compound & symmetry & system & theory & remark & result & measured \\
\hline
Gd2MnIr4As3 & P-4m2 & - & r2SCAN meta-GGA & - & lowest optical phonon at the zone centre (negative if imaginary) 56.06 cm⁻¹ & - \\
AuCu3-type ScPd$_{3}$ & - & - & DFT (PBEsol) & - & density of states within about 0.4 eV of the Fermi level 0.698 states/eV per atom & - \\
ZrTa3C4 & C2/m & - & PET-OMAD-S (machine-learned potential) & - & lowest optical phonon at the zone centre (negative if imaginary) 103.9 cm⁻¹ & - \\
Bi2OS2 & P4/nmm & -2.25% biaxial strain in the (001) plane, other dimensions held & r2SCAN+D3(BJ) & - & energy relative to the unstrained cell 17.21 meV/atom; mean in-plane stress, positive in tension -5.738 GPa & - \\
Cd$_{2}$Hg$_{3}$S$_{2}$Se$_{3}$ & Cm, No. 8 & - & r2SCAN meta-GGA & - & volume 27.9 Å³/atom & - \\
Rb$_{2}$CdPbTe$_{4}$ & P4$_{2}$/mcm, No. 132 & - & r2SCAN meta-GGA & - & calculated band gap 0.00 eV & - \\
In$_{4}$SeS & R-3m, No. 166 & P = 2 GPa & HSE06 hybrid DFT & - & density of states within about 0.4 eV of the Fermi level 0.300 states/eV per atom & - \\
Mg$_{2}$RhAl & P6$_{3}$/mmc, No. 194 & - & DFT-LDA & doubtful: it includes the strain energy of another functional's geometry & formation energy -0.49 eV/atom & - \\
Cs2ZnClI3 & Immm & - & rSCAN & - & calculated band gap 2.10 eV & - \\
Cd$_{5}$Sn$_{3}$ & P4/mmm, No. 123 & - & r2SCAN-L & - & density of states within about 0.2 eV of the Fermi level 0.397 states/eV per atom & - \\
CoPt$_{6}$Sn & P4/mmm, No. 123 & - & DFT (PBEsol) & - & formation energy -0.19 eV/atom & - \\
PuRh$_{2}$ & Fd-3m, No. 227 & - & DFT (PBEsol) & without LO-TO splitting & highest zone-center phonon 287 cm-1 & - \\
GeSi$_{5}$ & P3m1, No. 156 & uniaxially strained by +2.4% along [11-20] & r2SCAN meta-GGA & - & calculated smallest direct gap 0.800 eV & - \\
Fe$_{2}$ZnSi & P4/mmm, No. 123 & [001] axis strained by +4.5%, remaining dimensions unchanged & DFT-LDA & - & density of states within about 0.2 eV of the Fermi level 0.993 states/eV per atom; mean Fermi velocity 2.639 10⁵ m/s; spin polarisation near the Fermi level -60.14 %; largest spin moment on one atom 0.713 μB; magnetocrystalline anisotropy (positive for an easy axis) 0.041 meV/atom; magnetocrystalline anisotropy per volume (positive for an easy axis) 0.568 MJ/m³ & - \\
TaSn$_{3}$S$_{5}$Te$_{3}$ & P3m1, No. 156 & - & SevenNet-l3i5 (machine-learned potential) & doubtful: it includes the strain energy of another functional's geometry & formation energy -0.28 eV/atom & - \\
ZnRhSi$_{2}$ & P4/nmm, No. 129 & uniaxially strained by +3% along [010] & DFT-LDA & - & calculated band gap 0.00 eV & - \\
Mo & Im-3m, No. 229 & - & AM05 & - & density of states within about 0.2 eV of the Fermi level 0.611 states/eV per atom; mean Fermi velocity 8.065 10⁵ m/s & - \\
GeHfO$_{3}$ & Pm-3m, No. 221 & P = 3 GPa & PET-OMAD-S (machine-learned potential) & - & volume 13.1 Å³/atom & - \\
Al12W2NbTi & Pmmm & - & PET-OMAD-S (machine-learned potential) & without LO-TO splitting & highest zone-center phonon 373 cm-1 & - \\
WZrTiSe$_{6}$ & Cm, No. 8 & - & rev-vdW-DF2 & - & volume 21.9 Å³/atom & - \\
Ti2RhCu3Al2 & P3m1 & - & r2SCAN meta-GGA & - & volume 14.3 Å³/atom & - \\
Ca$_{2}$SnO$_{4}$ & Pbam, No. 55 & - & HSEsol & - & calculated smallest direct gap 4.455 eV & band gap 5.05 eV \\
YMnPdGe$_{2}$ & I-4m2, No. 119 & - & DFT (PBEsol) & - & formation energy -0.65 eV/atom & - \\
Nb$_{4}$Cr$_{2}$IrRh & P4/mmm, No. 123 & - & WC & - & density of states within about 0.2 eV of the Fermi level 0.713 states/eV per atom & - \\